Within CAM-B3LYP, MoW3Os2Te8 (space group P1) is found to have a calculated E_gap of 3.13 eV.

Within HSE06, the (0001) surface of Ni6Ga8Al (space group R-3) (9.7 Å film) is found to have a calculated E_gap of 0.00 eV.